Calculated properties

When the recoil ejection of S from the surface of bare zinc-blende ZnS(110) (S atom 2.05 Å below the topmost atom, with 4 S-Zn bonds to the surface, recoil along the outward surface normal, 1.22 nm² cell, 0 K) is calculated with RPBE on r2SCAN geometries (remark: not checked against measurements), the neutral S removal energy at frozen geometry is 6.25 eV.
We ran PBEsol on r2SCAN geometries on the recoil ejection of Al from the surface of initially bare Al(100), then modified (added F: 12.6 per nm²) (kick along the outward normal to the Al atom, which has 6 Al-F and 2 Al-Al bonds to the surface and lies 1.16 Å below the highest atom, 1.27 nm² cell at 0 K) (remark: the same calculation in r2SCAN missed its lab check on differences between elements' cohesive energies) and found that its neutral Al removal energy at frozen geometry is 12.16 eV.
When the recoil ejection of Br from the surface of a-InGaZnO4 dosed with 6.0 HBr per nm², starting from the bare surface (Br recoil perpendicular to and away from the surface, outermost site, 1 Br–Zn surface bond, cell area 1.16 nm², 0 K) is calculated with r2SCAN+rVV10 on r2SCAN geometries (remark: not checked against measurements; a learned potential made the glass), the neutral Br removal energy at frozen geometry is 4.10 eV.
When the recoil ejection of H2O from the surface of monoclinic HfO2(-111), OH-terminated with 2.3 terminal and 2.3 bridging groups per nm², to which 6.1 HF per nm² were added (H2O kicked as a whole along the outward surface normal, no covalent bonds to the surface, O outermost, 1.31 nm² cell, 0 K) is calculated with r2SCAN+rVV10 on r2SCAN geometries (remark: not checked against measurements), the energy cost of removing a neutral H2O group with both fragment and surface held rigid is 1.01 eV.
When the recoil ejection of W from the surface of O/W(110) at a coverage of 4.7 atoms/nm² (surface-normal outward recoil, W with 10 W-W / 2 W-O bonds to the surface, 1.15 Å below the topmost atom, lateral cell 0.85 nm², 0 K) is calculated with PBEsol on r2SCAN geometries (remark: the same calculation in r2SCAN missed its lab check on differences between elements' cohesive energies; the free atom's calculated spin isn't the real one's), the neutral W removal energy at frozen geometry is 12.21 eV.
We ran PBEsol on r2SCAN geometries on the recoil ejection of H from the surface of initially bare α-quartz SiO2(0001), closed by siloxane bridges, then modified (added HCl: 3.5 per nm²) (kick along the outward normal to the H atom, which has 1 H-O bond to the surface and is outermost, 1.44 nm² cell at 0 K) (remark: not checked against measurements) and found that its neutral H removal energy at frozen geometry is 5.72 eV.
We ran HSE06 on r2SCAN geometries on the recoil ejection of Si(NH2) from the surface of amorphous Si2N2O with 1.7 NH2, 3.4 OH and 3.4 NH per nm² (kick along the outward normal to the group Si(NH2) as a whole, which has 2 Si-O and 1 Si-N bonds to the surface and whose Si lies 2.33 Å below the highest atom, 1.18 nm² cell at 0 K) (remark: not checked against measurements; a learned potential made the glass) and found that its energy cost of removing a neutral Si(NH2) group with both fragment and surface held rigid is 14.51 eV.
We ran RPBE on r2SCAN geometries on the recoil ejection of H from the surface of InP(100)-(2×2), ending in P dimers with one H each (H recoil perpendicular to and away from the surface, outermost site, 1 H–P surface bond, cell area 1.39 nm², 0 K) (remark: not checked against measurements) and found that its neutral H removal energy at frozen geometry is 3.19 eV.
When the recoil ejection of TiF from the surface of F/TiN(100) at a coverage of 22.4 atoms/nm² on the initially bare surface (center-of-mass impulse on TiF along the outward normal, with its Ti atom 1.77 Å below the highest atom and 5 Ti-N bonds to the substrate, cell area 0.71 nm², T = 0 K) is calculated with r2SCAN (remark: not checked against measurements), the energy cost of removing a neutral TiF group with both fragment and surface held rigid is 9.87 eV.
We ran RPBE on r2SCAN geometries on the recoil ejection of IrO from the surface of Ir(111), with a quarter layer of O in fcc hollows (2×2) (kick along the outward normal to the group IrO as a whole with ligands that it shared with its neighbours, which has 9 Ir-Ir and 2 O-Ir bonds to the surface and whose Ir lies 1.22 Å below the highest atom, 1.02 nm² cell at 0 K) (remark: the same calculation in r2SCAN missed its lab check on differences between elements' cohesive energies) and found that its energy cost of removing a neutral IrO group with both fragment and surface held rigid is 8.43 eV.
When the recoil ejection of Cu from the surface of Cu(100), with half a layer of Cl in fourfold hollows (c(2×2)) (kick along the outward normal to the Cu atom, which has 8 Cu-Cu and 2 Cu-Cl bonds to the surface and lies 1.66 Å below the highest atom, 1.01 nm² cell at 0 K) is calculated with r2SCAN+rVV10 on r2SCAN geometries (remark: the same calculation in r2SCAN missed its lab check on differences between elements' cohesive energies), the neutral Cu removal energy at frozen geometry is 4.39 eV.
When the recoil ejection of Cl from the surface of Si0.5Ge0.5(100)-(2×1), with one H on each dimer atom, then modified (added HCl: 3.3 per nm²) (kick along the outward normal to the Cl atom, which has 1 Cl-Si bond to the surface and is outermost, 1.22 nm² cell at 0 K) is calculated with RPBE on r2SCAN geometries (remark: not checked against measurements), the neutral Cl removal energy at frozen geometry is 4.17 eV.
We ran r2SCAN on the recoil ejection of SiBr from the surface of H/Si(100)-(2×1) (1 H per dimer atom, then H → Br at 5.1 nm⁻²) (outward momentum normal to the surface imparted to the entire SiBr moiety, attached via 3 Si–Si bonds with its Si lying 2.08 Å beneath the topmost atom, 1.18 nm² simulation cell, 0 K) (remark: this method missed its lab check on differences between elements' cohesive energies) and found that its energy cost of removing a neutral SiBr group with both fragment and surface held rigid is 6.23 eV.
We ran r2SCAN on the recoil ejection of AlF from the surface of AlN(0001) surface with F at three-quarter coverage with respect to the top Al layer (AlF with its bridging ligands kicked collectively along the outward normal, 3 Al–N + 1 Al–F + 1 F–Al bonds to the surface, Al depth 1.69 Å below the top atom, cell area 1.00 nm², 0 K) (remark: not checked against measurements) and found that its energy cost of removing a neutral AlF group with both fragment and surface held rigid is 11.84 eV.
When the recoil ejection of Si from the surface of bare β-Si3N4(10-10) (Si atom 0.08 Å below the topmost atom, with 3 Si-N bonds to the surface, recoil along the outward surface normal, 1.32 nm² cell, 0 K) is calculated with HSE06 on r2SCAN geometries (remark: not checked against measurements), the neutral Si removal energy at frozen geometry is 13.97 eV.
When the recoil ejection of MoCl2 from the surface of Cl/Mo(110) at a coverage of 4.8 atoms/nm² (kick along the outward normal to the group MoCl2 as a whole with ligands that it shared with its neighbours, which has 10 Mo-Mo and 4 Cl-Mo bonds to the surface and whose Mo lies 1.82 Å below the highest atom, 0.84 nm² cell at 0 K) is calculated with r2SCAN (remark: this method missed its lab check on differences between elements' cohesive energies), the energy cost of removing a neutral MoCl2 group with both fragment and surface held rigid is 10.20 eV.
When the recoil ejection of GaCl from the surface of Cl/GaAs(110) at a coverage of 1.5 atoms/nm² on the initially bare surface (center-of-mass impulse on GaCl along the outward normal, with its Ga atom 1.79 Å below the highest atom and 3 Ga-As bonds to the substrate, cell area 1.35 nm², T = 0 K) is calculated with r2SCAN (remark: not checked against measurements), the energy cost of removing a neutral GaCl group with both fragment and surface held rigid is 3.57 eV.
When the recoil ejection of MoO from the surface of 1L MoS2 with 0.7 O_S substitutions per nm² (outward normal recoil on the MoO moiety as a whole, bridging ligands shared with neighbours included, surface coordination 5 Mo-S/2 O-Mo, Mo 1.63 Å down from the highest atom, 1.40 nm² surface cell, 0 K) is calculated with r2SCAN+rVV10 on r2SCAN geometries (remark: not checked against measurements), the energy cost of removing a neutral MoO group with both fragment and surface held rigid is 15.71 eV.
When the recoil ejection of Ga from the surface of GaN(0001) surface with Cl at three-quarter coverage with respect to the top Ga layer (kick along the outward normal to Ga, 3 Ga-N and 2 Ga-Cl bonds to the surface, 2.12 Å below the highest atom, 1.05 nm² cell at 0 K) is calculated with r2SCAN (remark: not checked against measurements), the neutral Ga removal energy at frozen geometry is 10.07 eV.
When the recoil ejection of F from the surface of initially clean Ge(100)-p(2×2) (asymmetric dimers) with 9.4 F/nm² added (F recoil perpendicular to and away from the surface, outermost site, 1 F–Ge surface bond, cell area 1.28 nm², 0 K) is calculated with r2SCAN (remark: this method missed its lab check on differences between elements' cohesive energies), the neutral F removal energy at frozen geometry is 4.95 eV.
When the recoil ejection of AlF from the surface of restructured form of amorphous Al2O3 with F (center-of-mass impulse on AlF along the outward normal, with its Al atom 1.40 Å below the highest atom and 3 Al-O bonds to the substrate, cell area 1.11 nm², T = 0 K) is calculated with r2SCAN+rVV10 on r2SCAN geometries (remark: not checked against measurements; a learned potential made the glass), the energy cost of removing a neutral AlF group with both fragment and surface held rigid is 10.99 eV.